Calculations on the 180° ferroelectric domain wall parallel to (010) in the polar orthorhombic (Pca2_1) phase of HfO2 (with the tetragonal pattern reversed and the polar layers shifted by half a cell) with r2SCAN+rVV10 yield a mean bond distance around Hf atoms in the domain interior of 2.143 Å, a Hf mean bond length (domain wall) of 2.144 Å and a mean bond length lav of Hf at the top of the barrier to domain-wall motion of 2.145 Å.
With r2SCAN+rVV10, we obtain for the 180° ferroelectric domain wall parallel to (100) in the polar orthorhombic (Pca2_1) phase of Hf0.5Zr0.5O2 (with the tetragonal pattern kept and the polar layers in register, cations ordered in planes that alternate along c) a mean bond distance around Hf atoms in the domain interior of 2.144 Å, a mean bond distance around Zr atoms in the domain interior of 2.160 Å, a Hf mean bond length (domain wall) of 2.138 Å, a Zr mean bond length (domain wall) of 2.156 Å, a mean bond length lav of Hf at the top of the barrier to domain-wall motion of 2.170 Å and a mean bond length lav of Zr at the top of the barrier to domain-wall motion of 2.145 Å.